formula & symmetry & case & method & remark & substitution energy [eV] \\
\hline
potassium calcium chloride & Cmcm & Bi at the Ca position, on 1 of 6 sublattice sites & r2SCAN+D3(BJ) & doubtful: it includes the strain energy of another functional's geometry & 6.46 \\
Ti3InN & Pm-3m & Al substituting for In, 1 in 8 & GGA-PBEsol & - & -0.30 \\
Zr$_{5}$C$_{3}$N$_{2}$ & C2/m & Mo at the Zr position (site 3 of 3), on 1 of 15 sublattice sites & HSE & - & 3.15 \\
A15 niobium-germanium & - & Sn at the Nb position, on 1 of 24 sublattice sites & r2SCAN+SOC & - & 0.40 \\
Sr$_{4}$IrO$_{6}$ & R$\bar{3}$c & Pb at the Ir position, on 1 of 4 sublattice sites & HSE & doubtful: it includes the strain energy of another functional's geometry & 0.39 \\
Ni6GeTe2 & I4mm & P substituting for Te (8-fold site), 1 in 8 & GGA-PBEsol & - & -1.13 \\
ordered Ge$_{0.2}$Si$_{0.8}$ & I4$_{1}$/a & P at the Ge position, on 1 of 8 sublattice sites & optB88-vdW & doubtful: it includes the strain energy of another functional's geometry & 0.38 \\
CaScS2 & R-3m & Mg substituting for Ca, 1 in 7 & GGA-PBEsol & - & 1.79 \\
La$_{3}$Y$_{5}$S$_{8}$ & R$\bar{3}$m & Te at the S position (next to 2 La and 4 Y), on 1 of 16 sublattice sites & PET-MAD-S 1.6 (machine-learned potential) & - & 1.80 \\
gamma-MoC & P-6m2 & Al substituting for Mo, 1 in 18 & SOGGA & - & 2.97 \\
Ge$_{2}$Bi$_{2}$Te$_{5}$ & R3m & Zn at the Bi position (site 2 of 2), on 1 of 8 sublattice sites & rVV10 & - & -0.06 \\
LaAl$_{3}$Ge$_{2}$ & P6$_{3}$/mmc & Cd at the Al position (7-fold site), on 1 of 18 sublattice sites & rev-vdW-DF2 & doubtful: it includes the strain energy of another functional's geometry & 0.40 \\
Y$_{2}$ScIn$_{3}$Se$_{6}$ & C2/m & Tl at the In position (site 2 of 2), on 1 of 12 sublattice sites & r2SCAN+rVV10 & - & -0.40 \\
RuPt & P4/nmm & Al at the Pt position, on 1 of 16 sublattice sites & r²SCAN & - & -1.68 \\
AlB$_{2}$P$_{3}$ & Pmm2 & Ga at the Al position, on 1 of 8 sublattice sites & r2SCAN-L & doubtful: it includes the strain energy of another functional's geometry & 0.30 \\
WAl$_{12}$ & Im$\bar{3}$ & Sr at the W position, on 1 of 4 sublattice sites & r²SCAN & - & 4.87 \\